Simulation summary

## Cd1 Ce2 Pb1 Pt2 [Cm, monoclinic]
DFT (PBE) results
minimum first-shell coordination distance d_min of Ce: 2.817 Å
longest Ce bond length in the first coordination shell: 2.984 Å